First-principles data

At the r2SCAN on HSE06 geometries level, C on O's site next to Sc on Zr's site in monoclinic ZrO2 (P21/c) (charge +1, spin 1, on the O site with 3 Zr at a mean 2.09 Å, about C1 symmetry) shows a total spin population on the C atoms of 1.18 electrons, a total spin population on the O atoms of 0.51 electrons, a total spin population on the Sc atoms of 0.08 electrons and a total spin population on the Zr atoms of 0.23 electrons.
According to r2SCAN+rVV10, a freestanding (101)-oriented rutile SnO2 (P42/mnm) film 3 cation layers thick (without adsorbed species) (remark: this method missed its lab check) has a cation layer 1–2 spacing change vs. bulk (layer 1 at surface, avg. of both sides) of -1.3 %.
According to r2SCAN ΔSCF on r2SCAN+rVV10 geometries, a surface Cu atom (bonded to 9 Cu, and to Si of the adsorbate; level with the adsorbate-free surface's top heavy atom; one of 2 alike) beside the adsorbed product of the step SiH3(NiPr2) → SiH3* + NiPr2* on clean (111) surface of copper (adsorbed at a surface density of 1.14 × 10¹⁴ per cm²) (remark: its lab check passed, but had no case like this; the product may have lower forms) has a Cu 2p3/2 core-level binding energy relative to EF (calibrated against one experimental peak) of 932.86 eV, a Cu 2p3/2 CLS relative to the substrate component of 0.06 eV, a ΔBE_initial(Cu 2p3/2) vs. substrate peak of 0.06 eV and a final-state (screening) contribution to the Cu 2p3/2 binding energy shift from the substrate line of 0.00 eV.
At the level of a collision-limit estimate on r2SCAN-D4//PBE0-D3(BJ), the gas-phase reaction Ti(OH)(OMe)3 → Ti(OMe)3 + OH (remark: not checked against measurements) shows an upper-limit estimate of log10(k∞ / s⁻¹) at T = 200 °C of -31.6, an upper-limit estimate of log10(k∞ / s⁻¹) at T = 300 °C of -22.9 and an upper-limit estimate of log10(k∞ / s⁻¹) at T = 400 °C of -16.9.
At the HSE06 (relaxed in HSE06) level, interstitial H in amorphous In-Ge oxide (In:Ge = 5:1) (155-atom sample no. 1) (remark: a learned potential made the glass; not checked against measurements; the RPA puts such levels lower in energy) shows a +1/-1 charge-state transition level measured downward from the CBM (each charge at its preferred site, non-hydride configurations excluded at -1) of -1.15 eV and a depth of the thermodynamic transition level ε(+1/-1) below the CBM, using the most stable site for each charge of -0.65 eV.
According to r2SCAN+rVV10//rev-vdW-DF2, the reaction Ti(HN(CH3)2)(N(CH3)2)(NH2)(Cp)* → Ti(N(CH3)2)(NH2)(Cp)* + HN(CH3)2* on N/Ti-terminated TiN(100) (remark: this method puts whole depositions too far uphill) has a reaction energy for separately adsorbed reactants and products of -1.51 eV.
According to PBEsol, Pca2₁ HfO2 with Sc on 6.25% and P on 6.25% of the cation sites (zero external stress, one Hf28Sc2P2O64 SQS supercell, one domain, index 1 for the long axis and 3 for the polar axis, pointing along P relative to fluorite) (remark: not checked against measurements) has a C44 of 70 GPa, a C55 of 49 GPa and a C66 of 85 GPa.
At the G0W0@ωB97X-D3(BJ)//ωB97X-D3(BJ) level, gaseous Sn(OH)4 (name: tetrahydroxotin) (remark: not checked against measurements) shows an ionisation energy of occupied level 8, counted from the highest, degenerate levels grouped of 30.7 eV and an ionisation energy of occupied level 9, counted from the highest, degenerate levels grouped of 31.3 eV.
At the HSE06 level, La on Al's site next to La on Al's site in alpha-Al2O3 (R-3c) (charge +1, spin 1/2, about C1 symmetry, nucleus: Al with 6 O at 1.80 to 2.01 Å, 1.96 Å from the atom with the most spin) (remark: the isotropic part lacks core polarization) shows a smallest-magnitude principal value of the ²⁷Al hyperfine tensor of -13.9 MHz, an intermediate-magnitude principal value of the ²⁷Al hyperfine tensor of -15.0 MHz and an aluminum-27 A-tensor principal value with the largest magnitude of -15.9 MHz.
At the r2SCAN+rVV10 on rescaled r2SCAN geometries level, He in an interstitial position (He(i)) in hexagonal Pd2Si (P-62m, No. 189) (favoured position for He, neighbours 9 Pd and 2 Si, strong Si relaxation off the ideal lattice, isolated He atom as reference) (remark: not checked against measurements) shows a solution energy without ZPE correction of 2.37 eV and a heat of solution with the ZPE correction calculated in r2SCAN of 2.45 eV.
According to rev-vdW-DF2, the reaction Co(iPr-dad)2* → Co(CH3CH(CH3)NCHCNCH(CH3)CH3)(iPr-dad)* + H* on Co/Si-terminated CoSi(100) precovered with 5.1 Cl per nm² (1.56 nm² cell, iPr-dad: 1,4-diisopropyl-1,4-diazabutadiene) (remark: this method missed its lab check on clean surfaces' barriers; the barrier may be far too high, as the path may not begin at the reactant's lowest pose) has a forward barrier Ea,fwd, referenced to the adsorbed reactant of 0.76 eV.
At the r2SCAN level, a Zn atom (bonded to 3 O and 1 H; to 4 O without the defect; 1.82 Å from the defect) at an O vacancy holding one H (charge -1; as H on metal; the missing O was bonded to 1 In and 3 Zn; nearest metals Zn at 1.8 Å, Zn at 2.0 Å, Zn at 2.2 Å, In at 2.7 Å and Zn at 3.0 Å) in amorphous indium-zinc oxide (1:5 In:Zn) (remark: not checked against measurements; a learned potential made the glass; it may ionize in a larger cell; metals trap two of the electrons, and in HSE06 such forms are almost never as stable as charge +1; includes a lasting rearrangement of the glass; without the cell's charged background, about 0.2 eV higher per unit of positive charge; with the core hole its sign may differ) shows a Zn 1s XPS binding energy shift (initial-state approximation) referenced to the mean of all Zn sites in the defect-free film of 0.69 eV and an initial-state Zn 1s core-level shift (CLS) from the same atom's binding energy in the pristine structure of 0.56 eV.
At the r2SCAN+rVV10 level, a surface Ga atom (bonded to 5 O; 1.7 Å below the adsorbate-free surface's top heavy atom) beside reacted TaCl5 (split into Cl4Ta (on Ga and O) and Cl (on Ga)) on bare β-Ga2O3 (010) surface (adsorbed at a surface density of 0.73 × 10¹⁴ per cm²) (remark: the surface is metastable, as it has a lower form; other products may be lower) shows a minimum bond distance r_min(Ga–O) of 1.87 Å and a distance from Ga to its farthest bonded O neighbor of 2.04 Å.
According to PBEsol, wz-BeO with a cation-site Zn concentration of 41.7% (0 GPa, one Be28Zn20O48 quasirandom supercell, spatially uniform +P to −P switching through P6_3/mmc) has a Psp (half the switching charge along c) of 106.3 μC/cm².
According to HSE06 on r2SCAN geometries, an O atom (bonded to 2 In and 2 Ga at 1.93 to 2.24 Å) in amorphous indium-gallium oxide (3:1 In:Ga) (undefected host, quenched structure no. 7) (remark: such values missed their lab check; a learned potential made the glass) has a NQCC C_Q for ¹⁷O of 2.07 MHz.
According to r2SCAN, an O atom (bonded to 3 Ga; 2.93 Å from the defect) at an O vacancy holding two H (charge +2; as one H on metal and a hydroxyl; the missing O was bonded to 1 In and 2 Ga; nearest metals Ga at 1.8 Å, Ga at 1.9 Å, In at 2.5 Å, Ga at 3.2 Å and Ga at 3.6 Å) in amorphous indium-gallium oxide (1:5 In:Ga) (remark: not checked against measurements; a learned potential made the glass; without the cell's charged background, about 0.2 eV higher per unit of positive charge; with the core hole its sign may differ) has an O 1s XPS binding energy shift (initial-state approximation) referenced to the mean of all O sites in the defect-free film of 0.77 eV and an initial-state O 1s core-level shift (CLS) from the same atom's binding energy in the pristine structure of 0.49 eV.